surface reaction CHCHC_ads → CHC_ads + CH_ads on RuAl(100), Al termination by optB88-vdW//rev-vdW-DF2 (remark: the same calculation in rev-vdW-DF2 missed its lab check) => reaction barrier measured from the adsorbed reactant 1.86 eV
decomposition of adsorbed Al(N(CH3)2)3Br to adsorbed Al(N(CH3)2)3 and adsorbed Br on Al3Sc(111) terminated by both Al and Sc by RPBE//rev-vdW-DF2 => reaction barrier measured from the adsorbed reactant 0.31 eV
the reaction SiBr2CH3* → CH3* + SiBr2* on Si-terminated C49-TiSi2(021) (axes a < c < b) by RPBE//rev-vdW-DF2 (remark: a lower path, on which other bonds change too, may exist) => reaction barrier measured from the adsorbed reactant 1.74 eV
the reaction CH3C(O)NCH2* → CH3C(O)NCH* + H* on Ru(10-15) by rev-vdW-DF2 (remark: this method missed its lab check) => reaction barrier measured from the adsorbed reactant 0.52 eV, apparent activation energy relative to the gas-phase reactant -2.71 eV
dissociation of adsorbed AlH3F into adsorbed AlH3 and F on the Al/Rh-terminated RhAl(110) surface by optB88-vdW//rev-vdW-DF2 (remark: the same calculation in rev-vdW-DF2 missed its lab check) => reaction barrier measured from the adsorbed reactant 1.22 eV
decomposition of surface-bound CH2C(O)CHC(CH2)O to surface-bound CH2C(O)CHC(CH)O and H on Rh(111) with 4.0 coadsorbed N atoms per nm², supercell area of 1.01 nm² by RPBE//rev-vdW-DF2 => reaction barrier measured from the adsorbed reactant 1.12 eV, ETS − E(separately adsorbed products) 0.36 eV, ΔΔE_TS (covered − clean, each vs. gas phase) 0.50 eV
splitting of Co(CO)2(NO)* into Co(CO)(NO)* + CO* on the mixed aluminum/cobalt-terminated CoAl(110) surface by optB88-vdW//rev-vdW-DF2 (remark: the same calculation in rev-vdW-DF2 missed its lab check) => reaction barrier measured from the adsorbed reactant 0.31 eV
decomposition of adsorbed Al(CH3)3Cl to adsorbed Al(CH3)2Cl and adsorbed CH3 on the W(110) surface by r2SCAN+rVV10//rev-vdW-DF2 (remark: the same calculation in rev-vdW-DF2 missed its lab check; a bond is so stretched that an adsorbate may be little more than its pieces; the barrier may be far too high, as the path may not begin at the reactant's lowest pose; the path may not begin at the reactant's pose) => reaction barrier measured from the adsorbed reactant 1.74 eV
the reaction SiH3OC(CH3)(CHC(CH3)(O))* → acac* + SiH3* on Si-terminated IrSi(011) (axes b < a < c), acac: acetylacetonate by RPBE//rev-vdW-DF2 (remark: a lower, chelated state may have been missed; the path may rise further; it probably has a faster way to split; only an estimate, as no saddle converged; further bonds break past the saddle) => reaction barrier measured from the adsorbed reactant 0.92 eV
reaction Mo(N(CH3)2)3* → Mo(N(CH3)2)2* + N(CH3)2* on Mo(321) by rev-vdW-DF2 (remark: this method missed its lab check) => reaction barrier measured from the adsorbed reactant 0.03 eV
splitting of Si2H6* into 2 SiH3* on the silicon-terminated (210) plane of TiSi (b the shortest axis, a the longest) by RPBE//rev-vdW-DF2 (remark: an adsorbate has partly split) => reaction barrier measured from the adsorbed reactant 0.53 eV
reaction Al(acac)Cl2* → AlCl2* + acac* on Al-terminated θ-CuAl2(001), acac: acetylacetonate by rev-vdW-DF2 (remark: this method missed its lab check; an adsorbate has partly split; DFT didn't follow the whole path) => reaction barrier measured from the adsorbed reactant 1.02 eV